DFT results

## F12Np2Rb5 in P-1
r2SCAN+U results
absolute local spin moment on Np including SOC: 2.88 μB
net spin magnetic moment including spin–orbit interaction: 6.74 μB per formula unit

## BeH6KRh in P312
r²SCAN results
E_f: -0.2 eV per atom